Calculated properties

ωB97M-V/C-PCM//B3LYP-D4 run on Ge-O bond scission of GeF3-OSi(OH)3 by water in aqueous solution, as a cluster model of Ge silicate, microsolvated by 3 additional waters, in pure water, associative channel (remark: this method missed its lab check) finished: G_rel of the reactant complex (RC) at 25 °C, with the infinitely separated reactants set to zero = 13.8 kJ/mol, ΔG‡(TS1) vs. separated reactants (Ge–O formation, 25 °C) = 11.1 kJ/mol, relative Gibbs energy of intermediate 1 (adduct, 25 °C, separated reactants = 0) = -26.3 kJ/mol, Gibbs free energy change ΔG on going from the separated reactants to the second TS (Ge–O bond formation) at 25 °C = -19.3 kJ/mol, Gibbs free energy of the second intermediate (adduct) relative to the separated reactants at 25 °C = -54.6 kJ/mol, relative free energy of TS3 (2 H transfers, 25 °C, isolated reactants = 0) = -22.1 kJ/mol
ωB97M-V//ωB97X-D3(BJ) run on gas-phase dissociative electron attachment e⁻ + NbF4(NEtMe) → NbF3(NEtMe)⁻ + F (remark: not checked against measurements) finished: thermodynamic energy threshold E_thr at 0 K = 4.31 eV
TASK on r2SCAN geometries run on Si-doped AlSb (F-43m, 5.4×10²⁰ cm⁻³, 3.12% of Sb sites substituted), non-SOC calculation, ordered array of charge-neutral dopants, undoped r2SCAN+rVV10 cell parameters (remark: not checked against measurements) finished: energy of the L-point electron valley measured from the conduction-band edge, without doping = 0.373 eV, doping-induced shift of the L valley relative to the conduction band edge = 0.003 eV, E_c(Γ) − E_CBM in the undoped host = 0.956 eV, change in Γ-valley energy upon doping, measured from the conduction band edge = 0.004 eV
rev-vdW-DF2//r2SCAN+rVV10 run on (010) YF3, ligand transfer F* + Sn(acac)2 → acac* + SnF(acac), which hands acac to a top Y atom (originally bonded to 8 F), 1.66 nm^2 surface supercell (remark: r2SCAN+rVV10 missed its lab check on barriers; a lower path may exist; a more strongly bound state lies off this path) finished: overall energy barrier, desorption included (largest energy rise from any state to any later state) = 1.11 eV